DFT results

Y6GaSb2(10-10) (P-62m), 7.1 Å slab
functional: DFT (r2SCAN)
mean nearest-neighbour (NN) spacing: 3.036 angstrom
slab thickness between the outermost nuclei: 5.241 angstrom
separation of the closest pair of atoms: 2.964 angstrom

PVS4 (P-1), neutral S interstitial, 36-atom host supercell, chemical potentials taken from the elemental phases
functional: HSE06+D3(BJ)
remark: doubtful: it includes the strain energy of another functional's geometry
E_form: 2.24 eV

VO3 (C2/m), Cl substituting for O (site 4 of 6), 1 in 24
functional: B1WC
calculated largest eigenvalue gap in the neighborhood of the Fermi level: 1.726 eV
calculated HOMO-LUMO energy gap ΔE_HL: 1.091 eV
largest local magnetic moment (spin contribution): 0.818 μB

Zr4BN2 (Cmcm), C replacing N, 1 out of 12
functional: DFT (PBEsol)
electronic DOS in a window of about ±0.4 eV centered on the Fermi energy: 0.456 states/eV per atom